DFT results

When the (10-12) surface of BaAuAs (space group P63/mmc) (ending in AuAs over 2 Ba) is calculated with r²SCAN+rVV10, the surface energy is 0.8 J/m².

When the (001) face of LaRhPd (space group Imma, No. 74) (half a plane of Rh termination above La) is calculated with r²SCAN, the surface energy is 1.4 J/m².

We ran r²SCAN on the (001) face of Ca₂Cu₂Al₃ (space group C2/m, No. 12) (half a plane of Al termination above Cu) and found that its surface energy is 1.1 J/m².

We ran r²SCAN+U on the (101) surface of K2NaNiF6 (space group I4/mmm) (ending in half a plane of Na over K) and found that its surface energy is 0.5 J/m².

We ran r²SCAN on the (010) face of Chevrel-phase CuMo₃S₄ (space group P-1, No. 2) (Cu termination above S) and found that its surface energy is 0.4 J/m².

We ran r²SCAN on the (310) face of NiCoCr₄S₈ (space group F-43m, No. 216) (half a plane of S termination above Cr (out of NiCoCr₂), half a plane of S, half a plane of Cr₂S₄, half a plane of S, NiCoCr (out of NiCoCr₂), half a plane of S and Cr₂S₄) and found that its surface energy is 1.0 J/m².

When the (001) face of Sr₂ScO₃F (space group P4/nmm, No. 129) (F termination above Sr) is calculated with r²SCAN, the surface energy is 0.6 J/m².

We ran r²SCAN on the (111) face of Heusler Pd₂TiAl (space group Fm-3m, No. 225) (half a plane of Al termination above Pd) and found that its surface energy is 1.8 J/m².

We ran r²SCAN on the (20-1) surface of β-Ga2O3 (space group C2/m) (ending in Ga over O) and found that its surface energy is 1.1 J/m².

We ran r²SCAN on the (001) face of scheelite-type CaZnF₄ (2 F termination above CaZn) and found that its surface energy is 0.6 J/m².

When the (110) surface of YBO2Te (space group Cmc21) (ending in Te over Y) is calculated with r²SCAN, the surface energy is 0.4 J/m².

We ran r²SCAN on the (001) face of TaNb₂C₃ (space group C2/m, No. 12) (half a plane of Nb termination above 3 C) and found that its surface energy is 3.5 J/m².

We ran r²SCAN+rVV10 on the (0001) face of SnGeTe₂ (space group R-3m, No. 166) (half a plane of Sn termination above Te) and found that its surface energy is 0.4 J/m².

We ran r²SCAN on the (001) face of NiRh₂Se₄ (space group C2/m, No. 12) (half a plane of Se termination above half a plane of Ni, half a plane of Se and Rh) and found that its surface energy is 0.7 J/m².

When the (102) face of Ni₃Pt (space group P4/mmm, No. 123) (Ni₃Pt termination above Ni₃Pt) is calculated with r²SCAN, the surface energy is 1.8 J/m².

When the (20-1) face of Ba₃Cd₂As₄ (space group C2/m, No. 12) (half a plane of Ba termination above As) is calculated with r²SCAN+rVV10, the surface energy is 0.6 J/m².

When the (011) face of ε-copper(I) antimonide (Cu termination above Cu and Cu) is calculated with r²SCAN, the surface energy is 0.6 J/m².

When the (110) surface of NiCo2S4 (space group Fd-3m) (ending in half a plane of S over half a plane of Co, half a plane of S and NiCoS2) is calculated with r²SCAN, the surface energy is 1.2 J/m².

When the (110) face of Ag₂PdIrF₈ (space group P-1, No. 2) (F termination above F, F and AgF) is calculated with r²SCAN, the surface energy is 0.1 J/m².

We ran r²SCAN on the (110) face of Co₂GaAl (space group Fm-3m, No. 225) (Co₂GaAl termination above Co₂GaAl) and found that its surface energy is 2.0 J/m².

When the (110) face of Bi₁₃O₂₀ (space group I23, No. 197) (half a plane of Bi termination above 3 O) is calculated with r²SCAN, the surface energy is 0.5 J/m².

When the (021) face of zirconium pentatelluride (space group Cmcm, No. 63) (half a plane of Te termination above half a plane of Te and Te) is calculated with r²SCAN+rVV10, the surface energy is 0.3 J/m².

We ran r²SCAN on the (100) face of ErPt₂Si₂ (space group P4/nmm, No. 129) (ErPt₂Si₂ termination above ErPt₂Si₂) and found that its surface energy is 1.4 J/m².

When the (112) face of Tm₂(C₂O₄)₃·6H₂O (space group P-1, No. 2) (2 O termination above H) is calculated with r²SCAN+rVV10, the surface energy is 0.5 J/m².

When the (0001) surface of Ti4InGaN2 (space group P-6m2) (ending in half a plane of In over Ti) is calculated with r²SCAN, the surface energy is 1.8 J/m².

When the (01-12) surface of hexagonal elpasolite Cs2NaAlF6 (space group R-3m) (ending in Cs over F) is calculated with r²SCAN, the surface energy is 0.3 J/m².

When the (10-14) face of PbSb₂Te₄ (space group R-3m, No. 166) (half a plane of Pb termination above Te) is calculated with r²SCAN+rVV10, the surface energy is 0.4 J/m².

When the (11-1) face of Ag₄P₂S₇ (space group C2/c, No. 15) (Ag termination above S) is calculated with r²SCAN, the surface energy is 0.2 J/m².

When the (010) face of CaV₄O₁₀ (space group Pmm2, No. 25) (half a plane of O termination above VO) is calculated with r²SCAN, the surface energy is 0.5 J/m².

We ran r²SCAN on the (100) face of monoclinic cobalt diarsenide (As termination above Co) and found that its surface energy is 1.2 J/m².

We ran r²SCAN on the (100) surface of UIrSi3 (space group I4mm) (ending in UIrSi3 over UIrSi3) and found that its surface energy is 1.4 J/m².

We ran r²SCAN on the (010) face of AgPS (space group Pnma, No. 62) (AgPS termination above AgPS) and found that its surface energy is 0.4 J/m².